Computed values

zinc-blende Si0.5Ge0.5, interstitial manganese atom (Mn_i), an ordered alloy, charge +2, spin 5/2, about Td symmetry, nucleus: Mn with 4 Si at 2.51 to 2.52 Å and 6 Ge at 2.83 Å, part of the defect and with the most spin / PBEsol on HSE06 geometries (remark: not checked against measurements) / quadrupole coupling eQVzz/h of ⁵⁵Mn 0.00 MHz
wurtzite gallium nitride, complex of gallium-site manganese and gallium-site tin (Mn_Ga–Sn_Ga), charge +1, spin 2, about C1 symmetry, nucleus: Mn with 4 N at 1.94 to 2.06 Å, part of the defect and with the most spin / HSE06 (remark: not checked against measurements) / quadrupole coupling eQVzz/h of ⁵⁵Mn 67.3 MHz / field-gradient asymmetry η 0.52
3C-silicon carbide [F-43m], silicon-site manganese (Mn_Si), 3C polytype, charge +1, spin 1, about Td symmetry, nucleus: Mn with 4 C at 1.92 Å, part of the defect and with the most spin / PBEsol on HSE06 geometries (remark: not checked against measurements; may be spin-contaminated) / quadrupole coupling eQVzz/h of ⁵⁵Mn 0.00 MHz
α-alumina [R-3c], aluminum-site manganese (Mn_Al), charge -1, spin 5/2, about C3 symmetry, nucleus: Mn with 6 O at 1.99 to 2.21 Å, part of the defect and with the most spin / HSE06 (remark: not checked against measurements) / quadrupole coupling eQVzz/h of ⁵⁵Mn 33.0 MHz / field-gradient asymmetry η 0.00
rutile titanium dioxide, titanium-site manganese (Mn_Ti), charge 0, spin 3/2, about D2h symmetry, nucleus: Mn with 6 O at 1.90 to 1.93 Å, part of the defect and with the most spin / r²SCAN on HSE06 geometries (remark: not checked against measurements) / quadrupole coupling eQVzz/h of ⁵⁵Mn 14.0 MHz
alpha-germanium, substitutional manganese atom (Mn_Ge), at the measured lattice, charge -1, spin 2, about Cs symmetry, nucleus: Mn with 4 Ge at 2.46 to 2.50 Å, part of the defect and with the most spin / r²SCAN on HSE06 geometries (remark: not checked against measurements) / quadrupole coupling eQVzz/h of ⁵⁵Mn 44.6 MHz